Simulation summary

Al(CH3)I2 adsorbed on Mo(110) by r2SCAN+rVV10//rev-vdW-DF2 (remark: the same calculation in rev-vdW-DF2 missed its lab check on binding energies; a bond is so stretched that an adsorbate may be little more than its pieces; a pose with a barely broken bond is lower; some starts fell apart, so it may be short-lived) → ΔG_ads (harmonic approximation, 200 °C, 10 Pa) -3.16 eV, ΔG_ads (harmonic approximation, 300 °C, 10 Pa) -2.88 eV, ΔG_ads (harmonic approximation, 400 °C, 10 Pa) -2.61 eV
adsorbed Zn(C2H5)F on Ru(0001) by rev-vdW-DF2 (remark: this method missed its lab check on binding energies) → ΔG_ads (harmonic approximation, 200 °C, 10 Pa) -0.28 eV, ΔG_ads (harmonic approximation, 300 °C, 10 Pa) -0.04 eV, ΔG_ads (harmonic approximation, 400 °C, 10 Pa) 0.20 eV
HN(CH3)2 on tetragonal MoSi2(112) with Si termination by RPBE//rev-vdW-DF2 (remark: the same calculation in rev-vdW-DF2 missed its lab check on binding energies) → ΔG_ads (harmonic approximation, 200 °C, 10 Pa) 0.63 eV, ΔG_ads (harmonic approximation, 300 °C, 10 Pa) 0.88 eV, ΔG_ads (harmonic approximation, 400 °C, 10 Pa) 1.13 eV
adsorbed PH3 on Ir(111) by rev-vdW-DF2 (remark: this method missed its lab check on binding energies; some starts fell apart, so it may be short-lived) → ΔG_ads (harmonic approximation, 200 °C, 10 Pa) -0.73 eV, ΔG_ads (harmonic approximation, 300 °C, 10 Pa) -0.51 eV, ΔG_ads (harmonic approximation, 400 °C, 10 Pa) -0.28 eV